RPBE ΔSCF on r²SCAN+rVV10 geometries run on bare C54-TiSi2(001), surface Ti atom (bonded to 7 Si, and to Cl and Al of the adsorbate; 0.1 Å above the adsorbate-free surface's top heavy atom) beside reacted AlCl3 (inserted into a surface bond), coverage 0.64 per nm² (remark: its lab check passed, but had no case like this; the thin slab distorts; the surface is metastable, as it has a lower form; its calibration, in a metal, may not carry over; other products may be lower) finished: Ti 2p3/2 binding energy (referenced to the Fermi level, calibrated to one measured line) = 453.97 eV
DFT (r2SCAN) run on In-Ga-Zn oxide (amorphous, 1:1:4 metal atomic ratio), O vacancy (charge +1; the missing O was bonded to 1 Ga and 2 Zn; nearest metals Ga at 1.7 Å, Zn at 1.9 Å, Zn at 2.8 Å, Ga at 3.3 Å and Zn at 3.4 Å) (remark: not checked against measurements; a learned potential made the glass; this form is never the stable one in HSE06) finished: square root of the second central moment of the full EPR spectrum due to In, Ga and H hyperfine interactions = 50.4 mT, standard deviation of the full EPR spectrum due to In, Ga and H hyperfine splittings excluding the largest-contributing nucleus = 1.3 mT, spin-density participation ratio normalised to a cell of about 160 atoms = 0.050
RPBE//rev-vdW-DF2 run on reaction Mo(EtCp)2* → Mo(cyclo[C(CHCH3)CHCHCHCH])(EtCp)* + H* on Mo(110) (remark: this method puts whole depositions too far uphill) finished: energy of reaction with all species adsorbed separately = -0.56 eV
r²SCAN+rVV10 run on Ga-Y co-doped wurtzite AlN with 8.33% Ga and 8.33% Y on the cation sites, stress-free, one quasi-random Al40Ga4Y4N48 cell finished: stiffened longitudinal acoustic velocity along c = 9.81 km/s
DFT (r2SCAN) run on amorphous InGaZnO4 of low density (5.24 g/cm³), Ga atom (bonded to 4 O; 1.90 Å from the defect) at an O vacancy (charge +2; the missing O was bonded to 1 In and 2 Ga; nearest metals Ga at 1.9 Å, Ga at 2.0 Å, In at 2.6 Å, In at 3.0 Å and Zn at 3.5 Å) (remark: not checked against measurements; a learned potential made the glass; without the cell's charged background, about 0.2 eV higher per unit of positive charge; with the core hole its sign may differ) finished: initial-state chemical shift of the Ga 1s binding energy from its mean in the defect-free film = 0.27 eV, change in the atom's initial-state Ga 1s binding energy on introducing the defect = 0.32 eV
rev-vdW-DF2//r²SCAN+rVV10 run on initially bare Al(111), after adsorbing 7.3 O per nm², 0.83 nm² cell (remark: r2SCAN+rVV10 missed its lab check on level shifts) finished: electron work function = 4.39 eV, work function shift with respect to the unmodified surface = 0.15 eV
DFT (r2SCAN) run on HfO2 (Pca21), Zr migration by the interstitial mechanism, path: the lowest for long-range travel along one line, charge +4 (remark: depends on the cell's size; a rival form or path lies close; not checked against measurements) finished: E_m(ΔV/V_0 = -1.5%, hydrostatic strain) = 2.764 eV, E_m(ΔV/V_0 = +1.5%, hydrostatic strain) = 2.908 eV, migration barrier E_m (ε_biaxial = -2%, (001) plane) = 2.722 eV, E_m under [100] uniaxial stress at -1% strain = 2.816 eV, E_m under [100] uniaxial stress at +1% strain = 2.858 eV
r²SCAN + T-matrix and Boltzmann transport run on c-Si, Fe_Si center, charge -1, 1 unpaired electron, no free-carrier scattering (remark: this method missed its lab check on dopants that give free carriers; leaves out scattering by the defect's spin or reorientation; rough, as its electronic state depends on the k-points) finished: lattice thermal conductivity at 300 K for a defect concentration of 1 × 10¹⁷ cm⁻³ = 159 W/(m·K), k_L (300 K, defect conc. 1e18 cm⁻³) = 141 W/(m·K), k_L (300 K, defect conc. 1e19 cm⁻³) = 101 W/(m·K), k_ph (300 K, defect conc. 1e20 cm⁻³) = 40.9 W/(m·K)
rev-vdW-DF2//r²SCAN+rVV10 run on Hf(OtBu)4 adsorbed on bare Cu2O(111), coverage 0.81 per nm², intact (remark: not checked against measurements) finished: E_slab+ads − E_slab − E_ads,free = -2.72 eV
HSE06-D3(BJ)//r²SCAN+rVV10 run on F/NH-terminated a-Si3N4 (4.3 F/nm², 4.3 NH/nm²), etch step (*N)SiF3 + HF(g) → *NH + SiF4(g) (HF breaking the last Si-N back bond; once the site has reacted with 2 HF), at the Si that starts bonded to F at 1.57, F at 1.58, F at 1.58 and N at 1.67 Å, whose 1.67 Å bond breaks, 1.16 nm² cell (remark: not checked against measurements; its edge-sharing tetrahedra may be unusually reactive; one patch of a glass that a learned potential made; one site of one small amorphous model; the surface is metastable, as it has a lower form) finished: ΔE_rxn with reactants and products at infinite separation = -0.30 eV, relative energy of the adsorbed product state (separated reactants = 0) = -0.64 eV, desorption energy of the gas-phase product = 0.34 eV
r²SCAN+rVV10//rev-vdW-DF2 run on reaction I2* → 2 I* on Al-terminated γ-TiAl(110) (remark: the same calculation in rev-vdW-DF2 missed its lab check; the saddle is mainly another motion than the bond's breaking; the slab's lower magnetic state isn't used) finished: forward barrier E_a,fwd, referenced to the adsorbed reactant = 0.19 eV, E_TS − E(gas-phase reactant) = -1.14 eV
RPBE//rev-vdW-DF2 run on the reaction COH* → CO* + H* on Ni/Si-terminated NiSi(010) (axes b < a < c) finished: forward barrier E_a,fwd, referenced to the adsorbed reactant = 0.62 eV
LAK on r²SCAN geometries run on arsenic-doped Si3Ge (P-4m2) with [As_Ge] = 1.5×10²¹ cm⁻³ (12.5% of that sublattice), ordered alloy, periodic array of neutral dopants, at the undoped r2SCAN lattice, no spin-orbit coupling (remark: the same calculation in HSE06 missed its lab check) finished: calculated shift in band-gap energy when the undoped host is given as many electrons, balanced by a uniform positive background charge = 0.001 eV
LAK on r²SCAN geometries run on In-Ga-Zn oxide (amorphous, 2:1:1 metal atomic ratio), O atom (of a hydroxyl; neighbours In at 2.10 Å (which has 5 O), In at 2.17 Å (5 O), In at 2.27 Å (6 O); H at 0.997 Å; 1.0 Å from the defect) at interstitial H (charge +1; as a hydroxyl; nearest metals In at 2.4 Å, In at 2.5 Å, Ga at 2.6 Å, In at 2.8 Å and In at 3.0 Å) (remark: such values missed their lab check; a learned potential made the glass) finished: electric quadrupole coupling constant C_Q of the O-17 nucleus = -5.30 MHz, electric field gradient asymmetry parameter = 0.68
hybrid DFT (HSE06) run on zincblende GaP, Fe_Ga center, with the pure elements as reservoirs (remark: a hybrid suits this metal reservoir poorly; not checked against measurements) finished: midgap formation energy = 0.86 eV, favoured charge state with the Fermi energy at the middle of the band gap = -1 e, formation energy in the 0 charge state with the Fermi level at the valence band maximum = 1.31 eV, formation energy in the -1 charge state with the Fermi level at the valence band maximum = 1.99 eV, formation energy in the -2 charge state with the Fermi level at the valence band maximum = 4.24 eV
r²SCAN+rVV10 run on rutile TiO2 supercell (8 formula units) containing 1 oxygen vacancy and 2 Ga substituting for Ti, lowest arrangement found, (101) film clamped to the lattice of SnO2, space group P1 (remark: not checked against measurements; for one orientation of the dopants) finished: oxygen character of the valence-band-edge states = 0.97, relative contribution of Ti orbitals to the CB edge = 0.86, relative contribution of O orbitals to the CB edge = 0.08, relative contribution of Ga orbitals to the CB edge = 0.07
DFT (r2SCAN) run on indium zinc oxide (amorphous, 1 In per 3 Zn), Zn atom (bonded to 3 O; to 4 O without the defect; 2.70 Å from the defect) at interstitial H (charge -1; as a hydroxyl; nearest metals Zn at 2.3 Å, Zn at 2.4 Å, In at 2.7 Å, Zn at 2.7 Å and Zn at 2.8 Å) (remark: not checked against measurements; a learned potential made the glass; it may ionize in a larger cell; metals trap two of the electrons, and in HSE06 such forms are almost never as stable as charge +1; without the cell's charged background, about 0.2 eV higher per unit of positive charge; with the core hole its sign may differ) finished: initial-state chemical shift of the Zn 1s binding energy from its mean in the defect-free film = 0.77 eV, change in the atom's initial-state Zn 1s binding energy on introducing the defect = 0.69 eV
PBEsol ΔSCF on r²SCAN+rVV10 geometries run on (101) face of alpha-cristobalite SiO2 with 2.4 O-bound trimethylsilyl groups and 2.4 OH groups per square nanometre, O atom (in O3; bonded to O, and to C of the surface; accepting an H bond from O) of reacted O3 (turned into CH3O3 (with CH3 from the slab, on Si)), coverage 0.61 per nm² (remark: not checked against measurements; one of several forms of this termination; other products may be lower; less sure, as electrons probably drifted into a level that the hole pulls down) finished: core-level O 1s binding-energy shift (relative to O bonded to 2 O in gaseous O3) = -8.20 eV
r²SCAN+rVV10 run on bare NiAl(110), surface Al atom (bonded to 6 Ni and Al, and to N of the adsorbate; 0.3 Å above the adsorbate-free surface's top heavy atom; one of 2 alike) beside intact adsorbed Sn(NMe2)4, coverage 1.08 per nm² (remark: partly dissociated, with a bond stretched by over 18%) finished: d_min(Al–Ni) = 2.49 Å, maximum bond distance r_max(Al–Ni) = 2.72 Å, bonded Al–Al distance = 2.84 Å, Al–N bond length to the adsorbate = 1.98 Å
r²SCAN-D4/SMD//B3LYP-D4 run on aqueous cleavage of the Si-O bond of Si(OPO(OH)2)(OSiH3)2-OSiH3 (a cluster model of SiO2) by F⁻, 3 further explicit waters, etchant at 1 mol/L, associative path (remark: this method missed its lab check) finished: ΔG(separated reactants → reactant complex) at 25 °C = -28.4 kJ/mol, ΔG at 25 °C from the separated reactants to the first transition state (Si–F bond formation with hydrogen transfer) = -9.1 kJ/mol, Gibbs free energy of the intermediate (adduct) relative to the separated reactants at 25 °C = -32.5 kJ/mol, Gibbs free energy of TS2 (Si–O bond cleavage with H transfer) relative to the separated reactants at 25 °C = -14.5 kJ/mol, G_rel of the product complex (25 °C, reference: infinitely separated reactants) = -26.1 kJ/mol
DFT (LDA) run on polar orthorhombic (Pca21) Hf0.5Zr0.5O2 with Ce on 6.25% of the cation sites, stress-free, one quasi-random Hf15Zr15Ce2O64 cell, single domain, axis 1 the long one and 3 along the polarization as counted from fluorite (remark: not checked against measurements) finished: piezoelectric tensor element e33 = -1.71 C/m2, piezoelectric tensor element e31 = -1.17 C/m2, piezoelectric tensor element e32 = -1.54 C/m2, piezoelectric tensor element e15 = -0.12 C/m2, piezoelectric tensor element e24 = 0.75 C/m2
a collision-limit estimate on ωB97M-V//PBE0-D3(BJ) run on gas-phase reaction Si(SiMe3)(NMe2)3 → Si(NMe2)3 + SiMe3 (remark: not checked against measurements) finished: upper limit of log10 k∞ (k∞ in s⁻¹) at 200 °C = -17.1, upper limit of log10 k∞ (k∞ in s⁻¹) at 300 °C = -10.6, upper limit of log10 k∞ (k∞ in s⁻¹) at 400 °C = -6.1
DD-r²SCAN run on sapphire (Al2O3), Y_Al center, net spin 1 μB at charge +1 and 0 μB at charge 0 (remark: such values missed their lab check) finished: luminescence band width at 0 K for capture of an electron by the defect with charge +1 = 0.80 eV
HSE06 on r²SCAN geometries run on In-Ga-Zn oxide (amorphous, 3:1:1 metal atomic ratio), In atom (bonded to 6 O; 3.57 Å from the defect) at an O vacancy holding one H (charge +1; as H on metal; the missing O was bonded to 2 In and 1 Ga; nearest metals Ga at 1.6 Å, In at 2.2 Å, In at 2.6 Å, In at 3.2 Å and In at 3.6 Å) (remark: such values missed their lab check, which had only other elements; a learned potential made the glass) finished: indium-115 quadrupolar coupling C_Q = -179 MHz
r²SCAN+rVV10 run on P4mm PbTiO3(001) slab between two IrO2-terminated SrIrO3(001) electrodes held at the same potential, 17 cation planes thick, ending in PbO, cubic perovskite SrIrO3 strained to fit the film, abrupt single-domain model (remark: not checked against measurements) finished: out-of-plane strain ε_zz in the middle of the film (vs. bulk at the same in-plane lattice constants) = -1.9 %, average out-of-plane polar off-centering of cations relative to anions in the bulk = 0.41 Å
r²SCAN-D4//ωB97X-D3(BJ) run on Hf(NH2) + NH2 dissociation channel of the isolated Hf(NH2)2 molecule (remark: not checked against measurements; the spin-orbit correction may lower a closed shell slightly too much) finished: bond cleavage energy at 0 K = 4.18 eV
DFT (r2SCAN) run on indium gallium oxide (amorphous, 3 In per 1 Ga), O atom (bonded to 4 In; 2.99 Å from the defect) at an O vacancy (charge 0; the missing O was bonded to 3 In; nearest metals In at 1.7 Å, In at 2.0 Å, In at 2.1 Å, In at 3.7 Å and In at 3.7 Å) (remark: such values missed their lab check; a learned potential made the glass; the structure isn't a minimum in HSE06; it may ionize in a larger cell) finished: electric quadrupole coupling constant C_Q of the O-17 nucleus = 3.12 MHz, electric field gradient asymmetry parameter = 0.39
ωB97M-V//ωB97X-D3(BJ) run on gas-phase dissociative ionization e⁻ + InEt → In⁺ + C2H5 + 2 e⁻ (remark: not checked against measurements) finished: thermodynamic energy threshold E_thr at 0 K = 7.69 eV
RPBE ΔSCF on r²SCAN+rVV10 geometries run on clean Cu(111), I atom (in H2ISi; bonded to Si, and to 3 Cu of the surface) of reacted SiH2I2 (split into H2ISi (on Cu) and I (on Cu)), coverage 1.14 per nm² (remark: not checked against measurements; other products may be lower) finished: BE(I 3d5/2) + Φ(adsorbate-free surface) − BE(I 3d5/2, I bonded to Si in SiH2I2 gas) = -2.12 eV
B3LYP-D4/C-PCM with no outer waters run on [Zn(NH3)3(OH)]⁺ in aqueous solution, tetrahedral, singlet finished: shortest bond length from Zn to ammonia = 2.070 Å, longest bond length from Zn to ammonia = 2.075 Å, Zn–OH bond length = 1.929 Å
r²SCAN+rVV10 with PBEsol's Born charges and ε∞ run on perovskite SrTiO3 with 2 Ga for Ti and 1 O vacancy in 8 formula units, lowest arrangement found, stress-free, space group Pmm2, pseudocubic axes a ≤ b ≤ c, single domain at 0 K and fixed strain (remark: this method missed its lab check; the cell is polar, so this may be a frozen ferroelectric's response; its symmetry isn't settled; omits the quantum motion that keeps real SrTiO3 non-polar) finished: relative permittivity ε_r in the c direction from the D–E chord between ±1 MV/cm = 163, c-axis induced polarization at E = 1 MV/cm = 14.38 μC/cm2, energy storage density at 1 MV/cm along c = 4.88 J/cm³
optB88-vdW//rev-vdW-DF2 run on dissociation step Mo(NH2)Br2(ad) → MoBr2(ad) + NH2(ad) on β-Mo2N(001) with mixed Mo/N termination (remark: this method puts whole depositions too far uphill) finished: energy of reaction with all species adsorbed separately = 0.03 eV